Calculated properties

r2SCAN meta-GGA gives triclinic Na2CuAuF8 (P-1) an E_g (r2SCAN, no SOC) of 1.50 eV. r2SCAN+rVV10 gives CaIrSn (P4/nmm) a volume-specific absorption cross-section σ_abs/V of a small sphere in H₂O (400–700 nm) of 17 μm²/μm³ and a volume-specific absorption cross-section σ_abs/V of a small sphere in H₂O (700–1350 nm) of 4.9 μm²/μm³. r2SCAN+rVV10 predicts that triclinic C15H10BrFO3S (P-1) has a volume per atom of 11 Å³ per atom. r2SCAN+U+rVV10 gives triclinic NaFe2(SO3)2(OH)·H2O (P-1) an in-plane electron effective mass of 3.5 m₀, an electron DOS mass m_de of 6.2 m₀, an effective conduction band density of states (300 K) of 3.9e+20 per cm³, an energy of the next same-spin conduction band above the lowest conduction band of 0.11 eV, an energy separation to the opposite-spin conduction band minimum of 0.40 eV and a hole mass of 26 m₀. r2SCAN meta-GGA gives tetragonal ScZrRhAu (P4mm) an electron occupation of the 3d subshell per scandium atom of 1.8, a barycentre of the filled part of the Sc 3d band referenced to the Fermi energy of -2.55 eV, an electron occupation of the 4d subshell per zirconium atom of 3.0, a barycentre of the filled part of the Zr 4d band referenced to the Fermi energy of -2.33 eV, an electron occupation of the 4d subshell per rhodium atom of 8.3 and a barycentre of the filled part of the Rh 4d band referenced to the Fermi energy of -3.04 eV. r2SCAN meta-GGA gives hexagonal Sc6CuIn2 (P-62m) a volume per atom of 22 Å³ per atom. r2SCAN+rVV10 predicts that C12H12Cl3NO2 (P-1) has a formation energy per atom of -0.2 eV per atom. r2SCAN meta-GGA predicts that orthorhombic YCoSi3 (Cmmm) has a volume per atom of 16 Å³ per atom.